Tl2PtBr4 (I4/mmm), element: Br | r2SCAN with spin-orbit coupling | Br EFG V$_{zz}$ 36.18 10²¹ V/m² | asymmetry parameter of the electric field gradient at the bromine site 0.10 | ⁷⁹Br quadrupolar coupling constant C$_Q$ 270.0 MHz | nuclear quadrupole resonance frequency of ⁷⁹Br 135.3 MHz
TlGeBrF$_2$ (P2$_1$/m) | r2SCAN+rVV10 | Br EFG V$_{zz}$ 19.51 10²¹ V/m² | asymmetry parameter of the electric field gradient at the bromine site 0.01 | nuclear quadrupole resonance frequency of ⁷⁹Br 72.8 MHz | ⁷⁹Br quadrupolar coupling constant C$_Q$ 145.59 MHz
Se$_6$Br$_2$ (C2), element: Br | DFT-r2SCAN | Br EFG V$_{zz}$ 76.85 10²¹ V/m² | asymmetry parameter of the electric field gradient at the bromine site 0.09 | ⁷⁹Br quadrupolar coupling constant C$_Q$ 573.6 MHz | nuclear quadrupole resonance frequency of ⁷⁹Br 287.2 MHz
KAuBr$_4$ (I4/mcm) | r2SCAN+rVV10 | Br EFG V$_{zz}$ 60.68 10²¹ V/m² | asymmetry parameter of the electric field gradient at the bromine site 0.18 | nuclear quadrupole resonance frequency of ⁷⁹Br 227.7 MHz | ⁷⁹Br quadrupolar coupling constant C$_Q$ 452.9 MHz
NbNBr2 (P4bm) | r2SCAN+rVV10 | Br EFG V$_{zz}$ 26.17 10²¹ V/m² | asymmetry parameter of the electric field gradient at the bromine site 0.88 | nuclear quadrupole resonance frequency of ⁷⁹Br 109.6 MHz | ⁷⁹Br quadrupolar coupling constant C$_Q$ 195.3 MHz
KBrO$_3$ (potassium bromate) (R3m) | r2SCAN+rVV10 | Br EFG V$_{zz}$ -46.52 10²¹ V/m² | asymmetry parameter of the electric field gradient at the bromine site 0.00 | nuclear quadrupole resonance frequency of ⁷⁹Br 173.6 MHz | ⁷⁹Br quadrupolar coupling constant C$_Q$ 347.2 MHz
TlBrF$_4$ (P2$_1$/c) | r2SCAN+rVV10 | Br EFG V$_{zz}$ 167.00 10²¹ V/m² | asymmetry parameter of the electric field gradient at the bromine site 0.01 | nuclear quadrupole resonance frequency of ⁷⁹Br 623.29 MHz | ⁷⁹Br quadrupolar coupling constant C$_Q$ 1246.57 MHz
PdP2Br6 (R-3) | DFT-r2SCAN | Br EFG V$_{zz}$ 65.04 10²¹ V/m² | asymmetry parameter of the electric field gradient at the bromine site 0.05 | nuclear quadrupole resonance frequency of ⁷⁹Br 242.8 MHz | ⁷⁹Br quadrupolar coupling constant C$_Q$ 485.5 MHz